Calculated properties

1. trigonal STeW [P3m1], neutral W monovacancy (site 1 of 4), supercell of 36 atoms: PBE electronic density of states near the Fermi level (within about 0.4 eV) 0.233 states/eV per atom
2. 3C-silver, (111) face, 7.2-Å-thick slab: r²SCAN+rVV10 (remark: doubtful: it includes the strain energy of another functional's geometry) surface energy σ 1.18 J/m^2 [measured: Ag (Fm-3m): mean surface energy = 1.14 J/m² (crystal-vapour)]
3. rhombohedral GaInSe3 [R3m]: PET-OMat-S+D3(BJ) (machine-learned potential) G_Hill 17.70 GPa, aggregate Young's modulus Y (VRH) 45.91 GPa, elastic stiffness coefficient c11 88.37 GPa, elastic stiffness coefficient c12 32.59 GPa, elastic stiffness coefficient c13 16.46 GPa, elastic stiffness coefficient c33 50.17 GPa
4. hexagonal N2NbTa [P-6m2], (11-20) face, 5.9-Å-thick slab: r²SCAN+SOC (remark: doubtful: it includes the strain energy of another functional's geometry) surface energy σ 2.78 J/m^2